r²SCAN run on SnGeN2 [Ima2], -0.75% biaxial strain in the (001) plane finished: direction-averaged hole mass m_h (harmonic mean) = 0.575 m_e, strain-induced change in total energy = 1.426 meV per atom, average in-plane stress (tensile positive) = -1.905 GPa
GGA-PBEsol run on Sr₃Zr₃In₂N₂ [P4̄m2] finished: cell volume per atom = 21.8 A^3/atom